Computed values

AgNi2AlO4 (space group I-42m), +1.2% biaxial strain in the (110) plane | DFT (r2SCAN) | unit cell dimension a 4.861 Å | lattice constant c 7.891 Å | ρ_calc 5.636 g cm⁻³ | mean NN distance 1.871 Å | smallest first-neighbour distance of silver 2.305 Å | largest Ag–ligand distance in the first coordination shell 2.330 Å
InB3As4 (space group R3m), at 10 GPa | DFT (r2SCAN) | unit cell dimension a 3.240 Å | lattice constant c 40.16 Å | ρ_calc 6.098 g cm⁻³ | mean NN distance 2.085 Å | ⟨d⟩ from the In site to its 4 NNs 3.029 Å